Calculated properties

- In-Ga-Zn oxide (amorphous, 3:1:2 metal atomic ratio), O atom (bonded to 3 In and 1 Ga at 1.88 to 2.42 Å), defect-free, quenched sample 6: r2SCAN with semicore states (remark: such values missed their lab check; a learned potential made the glass) ¹⁷O quadrupolar coupling constant C_Q 2.79 MHz
- amorphous In-Ga-Zn oxide (In:Ga:Zn = 4:2:3), O atom (bonded to 2 In and 2 Ga; 3.52 Å from the defect) at an O vacancy holding two H (charge +2; as one H on metal and a hydroxyl; the missing O was bonded to 3 In and 1 Zn; nearest metals In at 2.0 Å, Zn at 2.1 Å, In at 2.3 Å, In at 2.7 Å and Ga at 3.1 Å): r2SCAN (remark: such values missed their lab check; a learned potential made the glass) ¹⁷O quadrupolar coupling constant C_Q 3.12 MHz, asymmetry parameter η of the electric field gradient tensor 0.62